Nb-doped α-Ga2O3 (R-3c) with 6.25% of the Ga sites substituted (2.6×10²¹ cm⁻³), periodic array of neutral dopants, at the undoped r2SCAN lattice, site symmetry 3 / r²SCAN (remark: not checked against measurements) / average Nb nearest-neighbor distance: 2.102 Å / minimum nearest-neighbour distance of Nb: 2.059 Å / largest distance from Nb to a nearest neighbor: 2.144 Å / displacement Δr of Nb relative to the host lattice site: 0.01 Å / total magnetization per dopant atom: 1.93 Bohr magnetons / mean radius R1 of the replaced atom's first coordination shell in the dopant-free host: 1.999 Å
Mo replacing Cu at the Σ5 [001](310) symmetrical tilt boundary of fcc Cu, 40-site bicrystal (narrowest width 3.6 Å, GBs 12 Å apart) with one Mo per 0.20 nm² of GB, stretched normal to the GB plane at 0 K with the lateral cell vectors frozen / r²SCAN / mean in-plane stress at the peak normal stress, tension positive: 13.6 GPa / shear stress on the boundary plane at the peak normal stress: 0.0 GPa
ferroelectric lithium metaniobate, Ca substituting for Nb / r²SCAN (remark: this charge state isn't settled) / shortest Ca–O bond length, q = +3: 2.18 Å / magnitude of the Ca displacement from its lattice site for defect charge +3: 0.25 Å
beta-gallium sesquioxide in No. 12, C–vacancy complex (C_O–v_O), 3-fold Ga-coordinated O site (mean distance 1.91 Å) and 4-fold Ga-coordinated O site (mean distance 2.01 Å), total magnetic moment 0 μB for q = 0 and 1 μB for q = -1 / HISS (remark: one charge is never the lowest (negative U); such values missed their lab check) / lattice relaxation energy in charge state 0, starting from the relaxed structure of charge state -1: 1.86 eV
SiHI2 adsorbate on delta-Ni2Si(100) indexed with b < a < c, Ni termination, precovered with Si at 13.4 nm⁻², in-plane cell area 1.05 nm² / rev-vdW-DF2 (remark: the surface itself rearranges) / shortest bond from adsorbate Si to surface Si: 2.35 Å / d_max(I-Si) within the adsorbate: 2.49 Å / internal Si-H bond length of the adsorbate: 1.49 Å
Si (001) (2×1 phase, H-capped elsewhere), band of the C-H stretch of CH bonded to C and Si (2 modes per cell) at the reacting site after the step C2H2(g) → C2H2* (at the two atoms of one dimer (bare Si and bare Si)), in-plane cell area of 2.4 nm² / r2SCAN+rVV10 (remark: not checked against measurements; the product may have lower forms) / infrared band strength per cell for out-of-plane polarisation: 16 km/mol
amorphous 2:3:1 indium-gallium-zinc oxide, O atom (bonded to 3 In at 2.08 to 2.14 Å), pristine structure from quench run 7 / r2SCAN with semicore states (remark: such values missed their lab check; a learned potential made the glass) / C_Q(¹⁷O): 4.36 MHz
zinc-blende SiGe in F-43m, C on Si's site next to interstitial H, an ordered alloy, net spin 1 μB at charge 0 and 0 μB at charge -1, in a metastable form at charge -1 / HSE06 (remark: the same atoms are lower as another defect; such energies were too low in their lab check) / vertical defect-to-conduction-band transition energy, initial charge -1: 0.41 eV / vertical emission energy for recombination of a valence band hole with the defect in charge state -1: 0.69 eV / vertical photoionization energy for hole emission from charge state 0: 1.06 eV
acid hydrolysis of the In–P bond in the InP cluster model In(OH)2(H2O)-PH2 by aqueous H3O⁺, 4 extra explicit H2O, [etchant] = 1 M, hydrolysis pathway / LC-ωPBE-D3(BJ)/SMD//B3LYP-D4 (remark: this method missed its lab check; the metal has fewer neighbors than in many solids, so may react far more easily than its film; the metal may hold too few waters; ωB97M-V's barriers on metals are below measured ones) / overall free-energy barrier ΔG‡ (25 °C, largest climb from the reactants or any earlier minimum): 77.9 kJ/mol / per-bond log10 TST rate (rate in s⁻¹) for 1 M etchant at T = 25 °C: -0.8
Mg on S's site in free-standing monolayer 2H-WS2 / HSE06 (remark: such values missed their lab check) / (2+/+) defect level above the top of the valence band: -0.39 eV / (2+/+) defect level below the bottom of the conduction band: 2.75 eV / ε(+2/+1) vs. vacuum: -6.50 eV / (+/0) defect level above the top of the valence band: 0.68 eV / (+/0) defect level below the bottom of the conduction band: 1.68 eV / ε(+1/0) vs. vacuum: -5.43 eV
wurtzite GaN in P63mc, P on N's site next to a vacancy of N, net spin 1 μB at charge +2 and 0 μB at charge +1 / r²SCAN (remark: one charge is never the lowest (negative U); one charge would lose its carrier to a band) / ΔQ (+2/+1): 3.11 amu^½ Å / ΔR_max between charge states +2 and +1: 0.22 Å
aqueous cleavage of the Si-Si bond of SiF-Si under the dimer of a nine-atom cage cut from Si(100) and capped with H (a cluster model of silicon) by water, 3 additional explicit water molecules, pure water, associative pathway, not the lowest one found / ωB97M-V/C-PCM//B3LYP-D4 (remark: this method missed its lab check; rough, as a constrained structure stands in for a saddle) / overall free-energy barrier ΔG‡ (25 °C, largest climb from the reactants or any earlier minimum): 112.3 kJ/mol
amorphous In-Ga-Zn oxide (In:Ga:Zn = 3:2:1), Ga atom (neighbours O at 1.84, 1.85 and 1.87 Å; nearest metal In at 2.89 Å; 1.88 Å from the defect) with the most spin in its sphere at an O vacancy with one H 3.4 Å away (charge 0; as H on metal; the missing O was bonded to 2 In and 2 Ga; the metals nearest to the vacant site are Ga at 1.9 Å, In at 2.0 Å, Zn at 2.2 Å, Ga at 2.9 Å and Zn at 3.7 Å) / LAK on r2SCAN geometries (remark: not checked against measurements; a learned potential made the glass; the isotropic part lacks core polarization; this form is never the stable one in HSE06) / ⁶⁹Ga isotropic HFC constant: 1429 MHz / smallest-magnitude ⁶⁹Ga A-tensor principal value: 1369 MHz / principal ⁶⁹Ga hyperfine coupling constant of intermediate magnitude: 1371 MHz / ⁶⁹Ga hyperfine coupling Azz (largest-magnitude principal value): 1547 MHz
Mg-Hf co-doped wurtzite Al0.75Sc0.25N with 4.17% Mg and 4.17% Hf on the cation sites, stress-free, single Al32Sc12Hf2Mg2N48 special quasirandom structure, collective polarization reversal through the hexagonal-BN-like intermediate / r2SCAN+rVV10 / transition-state cell volume normalized per cation site: 21.97 Å^3 / axial ratio c/a of the saddle-point configuration: 1.295 / calculated bandgap (at the transition state): 2.26 eV
bare SnO2(110) in the rutile structure, ordered monolayer of the carboxylic acid C12H25NO2 (R-COOH → RCOO* + H*, R = 11-aminoundecyl, H* on a surface anion) / r2SCAN+rVV10 on rev-vdW-DF2 geometries (remark: this kind of calculation missed its lab check; sensitive to the slab's thickness; at one density or more, not every molecule is bonded to the surface; at one density or more, protons moved, so the layer isn't quite the equation's product) / molecular areal density of lowest energy per molecule (candidates 2.33, 3.11 and 4.66): 2.33 molecules/nm²
bare AlN(10-10), ordered monolayer of C6H6O (R-OH → RO* + H*, R = phenyl, H* on a surface anion), 4.32 molecules per nm², 2 per cell / rev-vdW-DF2 (remark: this kind of calculation missed its lab check) / monolayer thickness (top atom of the uncoated surface to top atom of the molecules, excluding H): 5.0 Å